First-principles data

conversion of adsorbed Ir(acac)3 into adsorbed Ir(CH$_{3}$C(O)CC(CH$_{3}$)O)(acac)2 plus adsorbed H on Ir(211) covered beforehand with 1.1 acac per nm², 1.82 nm² cell, acac: acetylacetonate
functional: optB88-vdW//rev-vdW-DF2
remark: the same calculation in rev-vdW-DF2 missed its lab check on clean surfaces' barriers; any barrier to entering the layer is left out
E$_{TS}$ relative to the gas-phase reactant: -1.88 eV